Computed values

Compound, Space group, Case, Theory, Remark, net magnetic moment of the simulation cell (spin only) [Bohr magnetons]
NiTeO, P4/nmm, "Cu substituting for Ni, 1-in-8 replacement", DFT (PBEsol), doubtful, 0.513